DFT results

| Crystal | Symmetry | Functional | Band gap Eg neglecting spin-orbit coupling (r2SCAN) [eV] |
|---|---|---|---|
| rhombohedral B₂BiLiO₆ | R-3, #148 | r²SCAN | 2.16 |